Calculations on a 2D sheet of HfSnSSe3 (isotropic in-plane strain of +3%) with DFT (PBEsol) (remark: doubtful) yield an electron affinity of 5.86 eV.

With HSE06@PBE, we obtain for a 2D sheet of cadmium dibromide an electron affinity of 3.80 eV.

Calculations on a 2D sheet of MoSeTe with DFT-LDA yield an electron affinity of 4.04 eV.

With r2SCAN meta-GGA, we obtain for a 2D sheet of SnBiSbTe4 (remark: doubtful) an electron affinity of 4.29 eV.

Calculations on a 2D sheet of BiInSeTe2 with PW91 (remark: doubtful) yield an electron affinity of 4.18 eV.

Calculations on a sheet of MoS2 (+1.5% uniaxial strain along a shortest lattice vector) with DFT (PBE) yield an electron affinity of 4.39 eV.

With DFT (PBE), we obtain for a 2D sheet of MoSSe (+1.6% in-plane uniaxial strain perpendicular to the shortest lattice vector, other dimensions fixed) (remark: doubtful) an electron affinity of 4.60 eV.

Calculations on a 2D sheet of MnNiCl4 with DFT (PBE) yield an electron affinity of 5.47 eV.